{"compound": "monoclinic RbGeCl₃", "space_group": "P2₁/m", "method": "DFT (PBEsol)", "mean distance from Ge to its 3 nearest neighbours [Å]": 2.329}
{"compound": "monoclinic Sn₂GeSb₆S₃Te₉", "space_group": "Cm", "method": "rVV10", "mean distance from Ge to its 3 nearest neighbours [Å]": 2.825, "mean distance from Sn to its 3 nearest neighbours [Å]": 3.008}